DFT results

Formula & Space group & System & Functional & Remark & Result \\
\hline
monoclinic zirconium oxide & #14 & Cl-Si pair ($\mathrm{Cl_{O}}$–$\mathrm{Si_{Zr}}$), charge 0, spin 1/2, on the O site with 3 Zr at a mean 2.09 Å, about C1 symmetry, nucleus: Zr with 7 O at 2.05 to 2.32 Å, 5.65 Å from the atom with the most spin & DD-PBE0 on HSE06 geometries & not checked against measurements; this charge is never the stable one & quadrupole coupling eQVzz/h of ⁹¹Zr -26.0 MHz \\
HfZrO$_{4}$ (hafnium zirconate) & #7 & W-on-Hf substitution ($\mathrm{W_{Hf}}$), polar orthorhombic phase, Hf and Zr in alternate (001) planes, charge +1, spin 1/2, about C1 symmetry, nucleus: Zr with 7 O at 2.03 to 2.28 Å, 3.49 Å from the atom with the most spin & HSE & not checked against measurements & quadrupole coupling eQVzz/h of ⁹¹Zr 23.4 MHz; field-gradient asymmetry η 0.64 \\